Simulation summary

BaPd2SbBi (space group Pmm2), +1.2% biaxial strain in the (001) plane by GGA-PBE → average volume per atom 26.3 Å3/atom